According to HSE06 on r²SCAN geometries, an In atom (neighbours O at 2.13, 2.24, 2.27, 2.28 and 2.43 Å; nearest metal Ga at 2.98 Å; 2.12 Å from the defect) with the most spin in its sphere at an O vacancy (charge +1; the missing O was bonded to 1 In, 1 Ga and 1 Zn; nearest metals Ga at 1.8 Å, In at 2.1 Å, Zn at 2.7 Å, Zn at 3.0 Å and Ga at 3.4 Å) in amorphous InGaZnO4 (remark: a learned potential made the glass; this form is never the stable one in HSE06) has a s-projected atomic spin population (PAW sphere) of 0.099 electrons, a p contribution to the atom's net spin in its projector augmented-wave (PAW) sphere of 0.060 electrons and an atomic d spin population ρ<sub>d</sub> within the PAW radius of 0.011 electrons.